compound	space group	method	result
Y$_2$Fe$_2$Ir$_3$B$_4$	Fmmm	r²SCAN	mean Bader charge (Y) 1.76 e; mean Bader charge (Fe) 0.27 e; mean Bader charge (Ir) -1.10 e; mean Bader charge (B) -0.19 e
Hf3Fe8Ge	R3m	r²SCAN	mean Bader charge (Hf) 1.38 e; mean Bader charge (Fe) -0.45 e; mean Bader charge (Ge) -0.52 e